Simulation summary

Formula & Symmetry & Functional & Result \\
\hline
monoclinic AgPS$_{3}$ & #12 & r2SCAN & percent change in lattice parameter a per 1% change in volume 0.64; axial strain ε$_{b}$ (%) at a volume strain of 1% 0.32; Δc/c (%) per 1% ΔV/V 0.66 \\
hexagonal GST124 & - & r2SCAN+rVV10 & percent change in lattice parameter a per 1% change in volume 0.19; Δc/c (%) per 1% ΔV/V 0.61 \\
HfVO4 & P2/c & r2SCAN+U & percent change in lattice parameter a per 1% change in volume 0.27; axial strain ε$_{b}$ (%) at a volume strain of 1% 0.48; Δc/c (%) per 1% ΔV/V 0.24 \\
tetragonal RuCaO$_{4}$ & #141 & r2SCAN & percent change in lattice parameter a per 1% change in volume 0.40; Δc/c (%) per 1% ΔV/V 0.21 \\
CaTi2O4-type magnesium aluminate & - & r2SCAN & percent change in lattice parameter a per 1% change in volume 0.34; axial strain ε$_{b}$ (%) at a volume strain of 1% 0.32; Δc/c (%) per 1% ΔV/V 0.34 \\
HoCr6Ge6 & Amm2, No. 38 & r2SCAN & percent change in lattice parameter a per 1% change in volume 0.16; axial strain ε$_{b}$ (%) at a volume strain of 1% 0.43; Δc/c (%) per 1% ΔV/V 0.42 \\
tetragonal Ni$_{8}$Co & #139 & r2SCAN & percent change in lattice parameter a per 1% change in volume 0.32; Δc/c (%) per 1% ΔV/V 0.35 \\
hexagonal GaMnLa$_{3}$S$_{7}$ & #173 & r2SCAN & percent change in lattice parameter a per 1% change in volume 0.23; Δc/c (%) per 1% ΔV/V 0.54 \\